## Ba$_{5}$YbIn$_{4}$F$_{24}$ (P4/m)
r2SCAN results
formation energy: -3.59 eV/atom

## alpha-Y$_{2}$TiO$_{5}$
r2SCAN results
density: 4.92 g/cm³
cohesive energy: 7.10 eV/atom